Calculated properties

When the (100) surface of FePt4Ni3 (space group I4/mmm) (9.5 Å film) is calculated with HSEsol, the calculated band gap E_g is 0.00 eV.